{"formula": "Cs2PtAuO6", "sg": "Fm-3m", "case": "at a pressure of 10 GPa", "xc": "PBEsol", "DOS within ~0.2 eV of E_F [states/eV per atom]": 1.013}
{"formula": "FeIn2TiO6", "sg": "P-6m2", "xc": "PBEsol", "DOS within ~0.2 eV of E_F [states/eV per atom]": 0.293, "spin polarization ratio near the Fermi energy [%]": -33.78, "maximum atom-resolved spin moment [Bohr magnetons]": 3.788}
{"formula": "LiMnNBr", "sg": "P-6m2", "case": "at a pressure of 4 GPa", "xc": "vdW-DF-cx", "DOS within ~0.2 eV of E_F [states/eV per atom]": 0.474, "spin polarization ratio near the Fermi energy [%]": 9.74, "maximum atom-resolved spin moment [Bohr magnetons]": 3.743}
{"formula": "Zn3As2", "sg": "Pn-3m", "case": "at a pressure of 3 GPa", "xc": "PW91", "remark": "doubtful", "DOS within ~0.2 eV of E_F [states/eV per atom]": 0.158}
{"formula": "ZrVSi2", "sg": "Pmmm", "xc": "r²SCAN", "DOS within ~0.2 eV of E_F [states/eV per atom]": 0.679}
{"formula": "HfPtCl6", "sg": "P312", "case": "at 3 GPa", "xc": "PBE+D3(BJ)", "DOS within ~0.2 eV of E_F [states/eV per atom]": 0.822}
{"formula": "NbMnPb2Si2", "sg": "C2/m", "xc": "revPBE", "DOS within ~0.2 eV of E_F [states/eV per atom]": 0.598, "spin polarization ratio near the Fermi energy [%]": -23.11, "maximum atom-resolved spin moment [Bohr magnetons]": 3.647}
{"formula": "tetragonal Bi2Pd", "xc": "optB88-vdW", "DOS within ~0.2 eV of E_F [states/eV per atom]": 0.425, "mean Fermi speed [10⁵ m/s]": 8.448}
{"formula": "TiReS2Te2", "sg": "P-6m2", "case": "at a pressure of 1 GPa", "xc": "LDA", "DOS within ~0.2 eV of E_F [states/eV per atom]": 0.772}
{"formula": "CoPt2Si6", "sg": "P-3m1", "xc": "PBEsol", "DOS within ~0.2 eV of E_F [states/eV per atom]": 0.179}
{"formula": "CoRuNi2Ge4", "sg": "Pm", "xc": "PBE", "DOS within ~0.2 eV of E_F [states/eV per atom]": 0.403}
{"formula": "GaBNP", "sg": "P-6m2", "xc": "rev-vdW-DF2", "DOS within ~0.2 eV of E_F [states/eV per atom]": 0.259}
{"formula": "IrAl", "sg": "Pnma", "xc": "LAK", "DOS within ~0.2 eV of E_F [states/eV per atom]": 0.427}
{"formula": "ordered Sn0.25Si0.75", "sg": "R3m", "case": "keeping the GeSi3 lattice", "xc": "PBE", "DOS within ~0.2 eV of E_F [states/eV per atom]": 0.105}
{"formula": "GeSi3C3Sn", "sg": "P3m1", "xc": "WC", "DOS within ~0.2 eV of E_F [states/eV per atom]": 0.153}
{"formula": "PtNi3Si4", "sg": "Pm", "case": "uniaxial [010] strain of +3%, laterally clamped", "xc": "r²SCAN", "DOS within ~0.2 eV of E_F [states/eV per atom]": 0.278}